First-principles data

gas-phase dissociation SnMe2F2⁺ → SnMe2F⁺ + F by ωB97M-V//ωB97X-D3(BJ) (remark: not checked against measurements) => fragmentation energy at 0 K 2.11 eV